Task: estimate the WC result for Co3NiSi4 (R3).
Answer: density of states within about 0.2 eV of the Fermi level 0.395 states/eV per atom

Task: estimate the r2SCAN result for Co2 Mo1 Sb4 V1 (P$\bar{6}$m2).
Answer: density of states within about 0.2 eV of the Fermi level 0.615 states/eV per atom

Task: estimate the r²SCAN+SOC result for PbGe7 (Pmm2).
Answer: density of states within about 0.2 eV of the Fermi level 0.064 states/eV per atom

Task: estimate the PBEsol result for Co3 Fe1 (Cmmm) (+1.5% uniaxial strain along [001]).
Answer: density of states within about 0.2 eV of the Fermi level 1.065 states/eV per atom, mean Fermi velocity 2.929 10⁵ m/s, spin polarisation near the Fermi level -59.28 %, largest spin moment on one atom 2.456 μB, energy relative to the unstrained cell 1.762 meV/atom and uniaxial stress, positive in tension 3.693 GPa

Q: What does PBE+D3(BJ) give for Re2 S1 Se3 (P3m1) (on the lattice of W2SSe3)?
A: The density of states within about 0.2 eV of the Fermi level is 0.829 states/eV per atom.

Task: estimate the PBEsol result for CoCuAl (F-43m) (+0.5% biaxial strain in the (111) plane).
Answer: density of states within about 0.2 eV of the Fermi level 1.033 states/eV per atom, mean Fermi velocity 2.567 10⁵ m/s, spin polarisation near the Fermi level -39.83 % and largest spin moment on one atom 0.637 μB

Q: What does PBEsol give for C1 N3 Ti4 (Cmmm) (-0.5% biaxial strain in the (100) plane)?
A: The density of states within about 0.2 eV of the Fermi level is 0.350 states/eV per atom, the energy relative to the unstrained cell is 0.992 meV/atom and the mean in-plane stress, positive in tension is -3.192 GPa.

Task: estimate the PBEsol result for As1 Ga1 In1 N1 (P3m1).
Answer: density of states within about 0.2 eV of the Fermi level 0.110 states/eV per atom

Task: estimate the rev-vdW-DF2 result for WTiSe2Te2 (P-6m2) (+1.5% biaxial strain in the (0001) plane) (remark: doubtful: the average over energy may be far from the value at the Fermi level itself, and can even change the other way).
Answer: density of states within about 0.2 eV of the Fermi level 0.522 states/eV per atom

Task: estimate the r2SCAN result for C5 Ti1 W3 Zr1 (R3m) (-2.4% biaxial strain in the (0001) plane).
Answer: density of states within about 0.2 eV of the Fermi level 0.382 states/eV per atom

Q: What does rev-vdW-DF2 give for I2 Mn2 O1 Se1 (Pmm2)?
A: The density of states within about 0.2 eV of the Fermi level is 0.290 states/eV per atom, the spin polarisation near the Fermi level is 38.49 % and the largest spin moment on one atom is 3.843 μB.

Q: What does PBEsol give for Ag2 O4 Pd1 Si1 (I$\bar{4}$m2)?
A: The density of states within about 0.2 eV of the Fermi level is 0.324 states/eV per atom.

Task: estimate the PBEsol result for Ni1 Ru1 Si4 (R$\bar{3}$m) (at 6 GPa).
Answer: density of states within about 0.2 eV of the Fermi level 0.335 states/eV per atom

Q: What does LDA give for Cu1 Ir1 Ni1 Ru1 (Pmm2)?
A: The density of states within about 0.2 eV of the Fermi level is 1.012 states/eV per atom and the mean Fermi velocity is 3.020 10⁵ m/s.

Task: estimate the r²SCAN+rVV10 result for Ga2 Ge1 Te4 (R3m).
Answer: density of states within about 0.2 eV of the Fermi level 0.196 states/eV per atom

Task: estimate the PBE+rVV10L result for VTaSe4 (P-6m2) (-1.6% biaxial strain in the (0001) plane).
Answer: density of states within about 0.2 eV of the Fermi level 0.641 states/eV per atom, spin polarisation near the Fermi level -19.25 % and largest spin moment on one atom 0.812 μB

Task: estimate the WC result for CuPt-ordered Ga$_2$AsSb (R3m) (remark: doubtful).
Answer: density of states within about 0.2 eV of the Fermi level 0.037 states/eV per atom

Q: What does PBEsol give for RuPtNiSi6 (Imm2)?
A: The density of states within about 0.2 eV of the Fermi level is 0.245 states/eV per atom.

Q: What does WC give for Gd1 P2 Pd2 (I4/mmm) (on the lattice of CaPd2P2)?
A: The density of states within about 0.2 eV of the Fermi level is 0.368 states/eV per atom, the spin polarisation near the Fermi level is -17.45 % and the largest spin moment on one atom is 6.880 μB.

Q: What does PBEsol give for fcc In?
A: The density of states within about 0.2 eV of the Fermi level is 0.451 states/eV per atom, the mean Fermi velocity is 14.57 10⁵ m/s, the elastic constant C11 is 44.84 GPa, the elastic constant C12 is 46.23 GPa and the elastic constant C44 is 10.64 GPa.

Task: estimate the optB88-vdW result for Al1 C1 Cr1 Nb1 (P$\bar{6}$m2) (+0.8% biaxial strain in the (11-20) plane).
Answer: density of states within about 0.2 eV of the Fermi level 0.715 states/eV per atom, energy relative to the unstrained cell 1.775 meV/atom and mean in-plane stress, positive in tension 2.706 GPa

Task: estimate the WC result for AlSn (P-6m2) (-4.5% uniaxial strain along [0001], other dimensions held).
Answer: density of states within about 0.2 eV of the Fermi level 0.376 states/eV per atom

Q: What does WC give for TaTi3Si3Ge (Pm)?
A: The density of states within about 0.2 eV of the Fermi level is 0.595 states/eV per atom.

Q: What does PW91 give for NbMo3As4 (Pm) (+1% biaxial strain in the (001) plane)?
A: The density of states within about 0.2 eV of the Fermi level is 0.555 states/eV per atom.